{"compound": "Ga3Co4Mn", "space_group": "Pmmm, No. 47", "system": "biaxially strained by +2.4% in the (100) plane", "method": "GGA-PBEsol", "cell parameter a [Å]": 2.797, "b lattice parameter [Å]": 4.097, "c lattice constant [Å]": 8.194, "volumetric mass density [g/cm3]": 8.842, "mean NN distance [Å]": 2.461, "shortest Mn nearest-neighbour distance [Å]": 2.471}
{"compound": "C2H9N4O4P", "space_group": "Cc, No. 9", "system": "at 1 GPa", "method": "r²SCAN+D4", "remark": "doubtful", "m_e* [m_e]": 3.98}
{"compound": "V3Se4", "space_group": "P-1, No. 2", "system": "-1.5% [001] uniaxial strain", "method": "GGA-PBEsol", "cell parameter a [Å]": 3.327, "b lattice parameter [Å]": 5.977, "c lattice constant [Å]": 6.769, "volumetric mass density [g/cm3]": 6.580, "mean NN distance [Å]": 2.452, "shortest V nearest-neighbour distance [Å]": 2.408}
{"compound": "Co8Ge", "space_group": "I4/mmm, No. 139", "method": "GGA-PBEsol", "magnetic moment [μB/atom]": 1.29}